Computed values

formula  symmetry  system  functional  result
AlGaS3  R32  neutral vacant aluminum site (VAl), 70-atom cell  HSE12s  calculated largest gap near E_F 1.738 eV; net spin magnetic moment per cell 3 Bohr magnetons; maximum atom-resolved spin moment 0.406 Bohr magnetons
H2MnOCl2  Pnma  -  DSH  calculated largest gap near E_F 7.283 eV; calculated HOMO-LUMO gap 7.283 eV; maximum atom-resolved spin moment 4.682 Bohr magnetons
Cs2IrOCl5  Cmcm  -  HSE06 hybrid DFT  maximum atom-resolved spin moment 0.872 Bohr magnetons
Ir2Ti3Ge3  P-62m  -  r2SCAN+SOC  DOS within ~0.2 eV of E_F 0.699 states/eV per atom